crystal & symmetry & theory & net moment [μB/atom] \\
\hline
Na2SiO3 & Cmc21, orthorhombic & r2SCAN & 0.0 \\